Calculated properties

r2SCAN run on Cs2PbZnO4 in I-4 finished: conduction-band effective mass = 0.44 m₀
r2SCAN run on Mo4GaSnC2 in P-6m2 finished: nearest-neighbour bond length d(Mo–C) = 2.11 angstrom, nearest-neighbour bond length d(Mo–Ga) = 2.73 angstrom, nearest-neighbour bond length d(Mo–Sn) = 2.93 angstrom